DFT results

| Crystal | Symmetry | Method | Shear modulus G [GPa] | Young's modulus [GPa] |
|---|---|---|---|---|
| La5Bi3O12 | P212121 | r²SCAN+U | 33 | 86 |
| trigonal K$_2$Nd$_{18}$Te$_{21}$ | #147 | r²SCAN+rVV10 | 27 | 69 |
| trigonal CdAs$_2$O$_6$ | #150 | r²SCAN+rVV10 | 87 | 226 |
| Mg6Ga2As2Se5 | R-3m | r²SCAN+rVV10 | 45 | 110 |
| tetragonal ScHf$_4$C$_5$ | #87 | r2SCAN meta-GGA | 164 | 396 |
| rhombohedral Ce$_6$NbO$_{12}$ | #148 | r2SCAN meta-GGA | 62 | 164 |
| Co2NiCuAl6 | P3m1 | r2SCAN meta-GGA | 94 | 232 |
| hexagonal BaSiC$_3$ | #191 | r2SCAN meta-GGA | 55 | 141 |
| Chevrel-phase NdMo$_6$S$_8$ | - | r2SCAN meta-GGA | 49 | 124 |
| CoGa3 | P42/mnm | r2SCAN meta-GGA | 71 | 176 |
| monoclinic Ga$_3$RhO$_6$ | #11 | r2SCAN meta-GGA | 77 | 202 |
| WMoTe4 | Pmmn | r²SCAN+rVV10 | 31 | 74 |